Calculated properties

A neutral Ta vacancy (next to 5 Al, 7 Cu and 4 Ta) in TaCuAl (Amm2) (36-atom cell, from the pure elements) was studied in DFT-r2SCAN, where its energy of formation equals 3.1 eV.